First-principles data

Q: What does DFT-r2SCAN give for MgF2 in I41/amd?
A: The bulk over shear modulus is 2.33, the longitudinal sound speed is 6.59 km/s, the transverse sound speed is 3.44 km/s, the mean sound speed is 3.85 km/s, the Debye temperature is 501 K and the minimum lattice thermal conductivity is 1.4 W/(m K).
Measurements on MgF2 (rutile, P42/mnm) find a longitudinal speed of sound of 7.4 km/s (polycrystal) and a transverse speed of sound of 4.14 km/s (polycrystal). Measurements on MgF2 (tetragonal, P42/mnm) find a Debye temperature of 535 K (single crystal).

Task: estimate the DFT-r2SCAN result for Ti2Ta8Ir in C2/m.
Answer: nearest neighbours (Ta–Ir) 2.78 Å and nearest neighbours (Ti–Ta) 2.80 Å

Task: estimate the DFT-r2SCAN result for Sc8IrSn2 in C2/m.
Answer: electrons per atom (filled shells, Sc 3d) 1.9, band centre from the Fermi level (filled shells, Sc 3d) -1.48 eV, electrons per atom (filled shells, Ir 5d) 8.1, band centre from the Fermi level (filled shells, Ir 5d) -3.27 eV, electrons per atom (filled shells, Sn 5s) 1.4 and band centre from the Fermi level (filled shells, Sn 5s) -7.99 eV

Task: estimate the DFT-r2SCAN result for La2Co3NiAs4 in P-4m2.
Answer: largest spin moment within a sphere 1.46 μB

Task: estimate the DFT-r2SCAN result for Ni$_7$InAs$_2$ in I4/mmm.
Answer: formation energy -0.17 eV/atom

Q: What does DFT-r2SCAN give for Hf$_3$Zn$_5$ in Cmcm?
A: The unscreened plasma energy of free electrons is 3.44 eV, the least unscreened plasma energy over polarisations is 3.30 eV, the lowest plasmon is 14.99 eV, the plasmonic quality −ε1/ε2 at 633 nm is 0.44, the sunlight absorbed by an opaque piece is 41 % and the daylight through a 10 nm film is 34 %.

Task: estimate the r2SCAN+rVV10 result for LaYBiI2 in P3m1.
Answer: states at Fermi level with spin-orbit coupling 0.35 per eV per atom

Q: What does DFT-r2SCAN give for Cu$_2$Zn$_6$Al in C2/m?
A: The resistivity times mean free path along worst axis is 11.0 ×10⁻¹⁶ Ω m².

Task: estimate the DFT-r2SCAN result for Pt6WV in P-6m2, no. 187 (remark: metallic, and in good metals electrons carry most of the heat).
Answer: electronic thermal conductivity by Wiedemann Franz at 300 K 37 W/(m K), bulk over shear modulus 2.68, longitudinal sound speed 4.62 km/s, transverse sound speed 2.31 km/s, mean sound speed 2.59 km/s, Debye temperature 312 K and minimum lattice thermal conductivity 0.84 W/(m K)

Task: estimate the DFT-r2SCAN result for Zr4GeP2 in Cmcm.
Answer: mean interband ε2 from 800 to 2500 nm 40

Q: What does r2SCAN+rVV10 give for C$_{14}$H$_{20}$CoN$_{10}$O$_8$ in P$\bar{1}$?
A: The bulk modulus is 28 GPa.

Q: What does DFT-r2SCAN give for NbSb in Cmcm?
A: The interband ε2 (0.5 eV) is 71, the interband ε2 (0.75 eV) is 38, the interband ε2 (1 eV) is 29, the interband ε2 (1.25 eV) is 28, the interband ε2 (1.5 eV) is 24 and the interband ε2 (2 eV) is 22.

Q: What does DFT-r2SCAN give for Ti$_2$WGe$_2$ in P4/mbm?
A: The mean Bader basin volume (Ti) is 10.2 Å³, the mean Bader basin volume (W) is 20.5 Å³ and the mean Bader basin volume (Ge) is 18.2 Å³.

Task: estimate the DFT-r2SCAN result for Pt$_8$GaAl$_2$ in Immm.
Answer: states at the Fermi level 0.42 per eV per atom

Task: estimate the DFT-r2SCAN result for Ti$_3$Nb in Pmmn.
Answer: plasma frequency 3.93 eV, rms Fermi velocity 3.02 ×10⁵ m/s, resistivity times mean free path 10.0 ×10⁻¹⁶ Ω m², lowest plasma frequency 3.80 eV, highest plasma frequency 4.18 eV and resistivity times mean free path along best axis 8.69 ×10⁻¹⁶ Ω m²

Task: estimate the DFT-r2SCAN result for Ba$_2$PdZn$_5$ in Cmcm.
Answer: colour CIELAB (L*) 85, colour CIELAB (a*) -2, colour CIELAB (b*) 6 and colour CIELAB (C*) 6